First-principles data

Q: What does PBEsol+DMFT give for TiNiCuAl (space group P-6m2) (on the lattice of ZrNiCuAl)?
A: The computed band gap is 0.00 eV.

Task: estimate the HSE06 hybrid DFT result for Mo6Ge2P (space group P-62m).
Answer: computed band gap 0.00 eV

Q: What does HSE06+D3(BJ) give for Pb2Ca2IBr7 (space group Cm)?
A: The computed band gap is 3.74 eV.

Task: estimate the DD-r2SCANH result for mercury magnesium selenide (Hg3Mg4Se7) (space group R3).
Answer: computed band gap 2.22 eV

Task: estimate the r2SCAN+rVV10 result for Ti6InSn (space group Pm-3).
Answer: computed band gap 0.00 eV

Task: estimate the r2SCAN meta-GGA result for Cs2Cd2SSe2 (space group C2/m).
Answer: computed band gap 1.83 eV

Task: estimate the HSE06 hybrid DFT result for the Rh-Sn-Pb compound Rh4Sn3Pb5 (space group P-43m) (+1.2% uniaxial strain along [110]).
Answer: computed band gap 0.00 eV

Task: estimate the HSE06 hybrid DFT result for In2AlPAs2 (space group P3m1).
Answer: computed band gap 1.29 eV